DFT results

Formula; System; Method; Remark; Result
Mo–Cl bond scission of MoCl* to Mo* + Cl* over Mo(321); -; harmonic transition-state theory on rev-vdW-DF2; this method missed its lab check on barriers; "log10 of the rate constant of the forward reaction in s⁻¹ at 200 °C 10.2; log10 of the rate constant of the forward reaction in s⁻¹ at 300 °C 10.7; log10 of the rate constant of the forward reaction in s⁻¹ at 400 °C 11.0; log10(k_rev/s⁻¹) at 300 °C, per site at unit coverages 9.8"
the reaction CH3C(C)C(C)CH2* + O* → CH2C(C)C(C)CH2* + OH* on Ru(10-15); -; harmonic transition-state theory on RPBE//rev-vdW-DF2; -; "log10 of the forward reaction rate per site in s⁻¹ at unit coverages and 200 °C -5.2; log10 of the forward reaction rate per site in s⁻¹ at unit coverages and 300 °C -2.1; log10 of the forward reaction rate per site in s⁻¹ at unit coverages and 400 °C 0.1; log10(k_rev/s⁻¹) at 300 °C, per site at unit coverages 1.4"
N2H4(ads) → 2 NH2(ads) on Ir(111) with 13.6 preadsorbed F atoms per nm²; A = 1.03 nm²; harmonic transition-state theory on optB88-vdW//rev-vdW-DF2; "the same calculation in rev-vdW-DF2 missed its lab check on clean surfaces' barriers; no saddle, and the path may rise further"; "log10 of the rate constant of the forward reaction in s⁻¹ at 200 °C 6.3; log10 of the rate constant of the forward reaction in s⁻¹ at 300 °C 7.6; log10 of the rate constant of the forward reaction in s⁻¹ at 400 °C 8.6; log10(k_rev/s⁻¹) at 300 °C, per site at unit coverages 8.9"
H*-assisted removal of one ligand from Rh(acac)2* as Hacac* to leave Rh(acac)* on Rh(211); Hacac: acetylacetone (enol), acac: acetylacetonate; harmonic transition-state theory on optB88-vdW//rev-vdW-DF2; "the same calculation in rev-vdW-DF2 missed its lab check on barriers; only an estimate, as no saddle converged"; "log10 of the forward reaction rate per site in s⁻¹ at unit coverages and 200 °C -4.9; log10 of the forward reaction rate per site in s⁻¹ at unit coverages and 300 °C -1.9; log10 of the forward reaction rate per site in s⁻¹ at unit coverages and 400 °C 0.3; log10(k_rev/s⁻¹) at 300 °C, per site at unit coverages -0.9"
O-assisted acetylacetonate decomposition (acac* + O* → CH3C(O)CHC(CH2)O* + OH*) on Cu(111); acac: acetylacetonate; harmonic transition-state theory on r2SCAN+rVV10//rev-vdW-DF2; "the same calculation in rev-vdW-DF2 missed its lab check on barriers; a lower minimum lies just before the saddle"; "log10 of the forward reaction rate per site in s⁻¹ at unit coverages and 200 °C 8.4; log10 of the forward reaction rate per site in s⁻¹ at unit coverages and 300 °C 8.9; log10 of the forward reaction rate per site in s⁻¹ at unit coverages and 400 °C 9.3"